Simulation summary

crystal & space group & method & result \\
\hline
PdNi$_3$Ca$_2$Sb$_4$ & No. 115 & r²SCAN & calculated density 6.93 g/cm³ \\
Sn2OF2 & P42/nmc & r²SCAN & calculated min. direct gap 2.77 eV; calculated band gap in the presence of spin-orbit coupling 2.59 eV \\
PtRuZr$_2$Sb$_2$ & No. 122 & r²SCAN & E$_{hull}$ 0.0 meV/atom; atomization energy per atom 5.77 eV per atom; calculated density 9.41 g/cm³; DFT+SOC formation energy -1.018 eV per atom \\
1T-VSeS & P3m1 & r2SCAN+rVV10 & saturation magnetic polarisation J$_s$ 0.21 T; spin polarization of the density of states at the Fermi level 79 % \\
C$_{16}$H$_{16}$S$_2$ & No. 14 & r2SCAN+rVV10 & electron effective mass for density of states calculations 3.7 m0; conduction band effective density of states N$_c$ at 300 K 1.8e+20 cm⁻³; energy separation between the two lowest conduction bands 0.00 eV; hole eff. mass 3.4 m0; hole DOS mass m$_{dh}$ 3.0 m0; effective density of states at the valence band edge at 300 K 1.3e+20 cm⁻³ \\
Ca2Ce3PuN6 & C2/m & r²SCAN & Ce 5d orbital occupancy per atom 1.6; mean energy of the filled cerium 5d states measured from the Fermi level -3.04 eV; Ce 4f orbital occupancy per atom 1.0; mean energy of the filled cerium 4f states measured from the Fermi level -1.43 eV; Pu 6d orbital occupancy per atom 1.6; mean energy of the filled plutonium 6d states measured from the Fermi level -3.03 eV \\
LaRhO3 & Imma & r²SCAN & La 5d orbital occupancy per atom 1.1; normalized first moment of the occupied La 5d projected density of states about the VBM -4.39 eV; La 4f orbital occupancy per atom 0.2; normalized first moment of the occupied La 4f projected density of states about the VBM -3.24 eV; Rh 4d orbital occupancy per atom 7.3; normalized first moment of the occupied Rh 4d projected density of states about the VBM -2.84 eV \\
Cr$_2$V & No. 139 & r²SCAN & ΔH$_f$ 0.03 eV per atom \\
Ba$_3$BPS$_7$ & No. 62 & r2SCAN+rVV10 & effective hole mass parallel to b 0.47 m0; hole effective mass along the c axis 10 m0; hole effective mass along a 18 m0 \\
LuGeTe$_3$ & No. 162 & r2SCAN+rVV10 & mean Bader effective charge Q$_B$ of Lu 1.79 e; mean Bader effective charge Q$_B$ of Ge 0.37 e; mean Bader effective charge Q$_B$ of Te -0.72 e \\
Y2RuPdAl4 & Amm2 & r²SCAN & Y 4d PDOS at E$_F$ (states/eV/Y atom) 0.79; Ru 4d PDOS at E$_F$ (states/eV/Ru atom) 0.66; Pd 4d PDOS at E$_F$ (states/eV/Pd atom) 0.15; Al 3p PDOS at E$_F$ (states/eV/Al atom) 0.45 \\
Au$_5$AgLa$_6$ & No. 71 & r²SCAN & wavelength of the dip in R(λ) 700 nm; reflectivity at the bottom of the spectral dip 55 % \\